Simulation summary

crystal, space group, case, method, surface energy [J m-2]
yttrium zirconium nickel nitride (YZr36Ni11N12), Pmm2, "(011) slab, no spin", r²SCAN, 1.85
ScHf3TiMoN6, C2, (021) surface, r²SCAN, 1.95
nickel gallium phosphide (Ni4GaP), Pmc2_1, "(102) slab, no spin", r²SCAN, 1.51
Cu3TaSe2S2, Pmn21, (010) surface, r²SCAN, 0.15